diffusion Monte Carlo on cohesion (with LDA's fixed nodes, against r2SCAN+rVV10) gives calcium iodide in P4_2/mnm a cohesive energy correction ΔE_coh from diffusion quantum Monte Carlo of -0.10 eV/atom.
diffusion Monte Carlo on cohesion (with LDA's fixed nodes, against r2SCAN+rVV10) gives anti-K2NiF4-type Ca4As2O a cohesive energy correction ΔE_coh from diffusion quantum Monte Carlo of -0.35 eV/atom.
diffusion Monte Carlo on cohesion (with LDA's fixed nodes, against r2SCAN) gives LiSiB6 in Cmce a cohesive energy correction ΔE_coh from diffusion quantum Monte Carlo of -0.14 eV/atom.
diffusion Monte Carlo on cohesion (with LDA's fixed nodes, against r2SCAN+rVV10) predicts that ZrSiTe4 in Cmc2_1 has a cohesive energy correction ΔE_coh from diffusion quantum Monte Carlo of -0.07 eV/atom.
diffusion Monte Carlo on cohesion (with LDA's fixed nodes, against r2SCAN+rVV10) gives carbon dioxide in P4_2/mnm a cohesive energy correction ΔE_coh from diffusion quantum Monte Carlo of -0.11 eV/atom.
diffusion Monte Carlo on cohesion (with LDA's fixed nodes, against r2SCAN) gives SrY2S4 in C2/m a cohesive energy correction ΔE_coh from diffusion quantum Monte Carlo of 0.14 eV/atom.
diffusion Monte Carlo on cohesion (with LDA's fixed nodes, against r2SCAN+rVV10) gives Ba2OTe in P4/nmm a cohesive energy correction ΔE_coh from diffusion quantum Monte Carlo of -0.28 eV/atom.
diffusion Monte Carlo on cohesion (with LDA's fixed nodes, against r2SCAN) gives B1 magnesium selenide a cohesive energy correction ΔE_coh from diffusion quantum Monte Carlo of -0.04 eV/atom.
diffusion Monte Carlo on cohesion (with LDA's fixed nodes, against r2SCAN+rVV10) gives MgBe8C3N2 in I-4m2 a cohesive energy correction ΔE_coh from diffusion quantum Monte Carlo of -0.35 eV/atom.
diffusion Monte Carlo on cohesion (with LDA's fixed nodes, against r2SCAN) predicts that MgBeC in P4/nmm has a cohesive energy correction ΔE_coh from diffusion quantum Monte Carlo of -0.24 eV/atom.
diffusion Monte Carlo on cohesion (with LDA's fixed nodes, against r2SCAN) gives Mg5SiSb2 in I-4m2 a cohesive energy correction ΔE_coh from diffusion quantum Monte Carlo of -0.09 eV/atom.
diffusion Monte Carlo on cohesion (with LDA's fixed nodes, against r2SCAN) gives MgBe2N2 in P-3m1 a cohesive energy correction ΔE_coh from diffusion quantum Monte Carlo of -0.21 eV/atom.
diffusion Monte Carlo on cohesion (with LDA's fixed nodes, against r2SCAN) predicts that ilmenite NaSbO3 in R-3 has a cohesive energy correction ΔE_coh from diffusion quantum Monte Carlo of 0.08 eV/atom.
diffusion Monte Carlo on cohesion (with LDA's fixed nodes, against r2SCAN+rVV10) predicts that strontium carbide in Pa-3 has a cohesive energy correction ΔE_coh from diffusion quantum Monte Carlo of -0.15 eV/atom.
diffusion Monte Carlo on cohesion (with LDA's fixed nodes, against r2SCAN) gives barium hexafluorosilicate in R-3m a cohesive energy correction ΔE_coh from diffusion quantum Monte Carlo of 0.03 eV/atom.
diffusion Monte Carlo on cohesion (with LDA's fixed nodes, against r2SCAN+rVV10) gives BaMg2Sb2 in P-3m1 a cohesive energy correction ΔE_coh from diffusion quantum Monte Carlo of -0.29 eV/atom.